First-principles data

* GaCsSe2 (C2/c, No. 15), gap: HSE06: the Bethe-Salpeter equation (on r2SCAN's bands, from HSE06's gap) photon energy of the first bright exciton (counted from HSE06's gap) 3.33 eV
* ordered Mg0.5Cd0.5As2 (F222, No. 22): G0W0 from r2SCAN (with r2SCAN's spin-orbit coupling added) calculated least direct gap by G0W0 with spin-orbit coupling 1.62 eV, calculated excess of the least direct gap over the band gap by G0W0 with spin-orbit coupling 0.00 eV
* Ba2SnTe4 (P21): r2SCAN+rVV10 energy of formation -1.3 eV/atom
* AlCo2Ta2Ge (P-4m2, No. 115): r2SCAN, from the Fermi surface mean plasma frequency 2.77 eV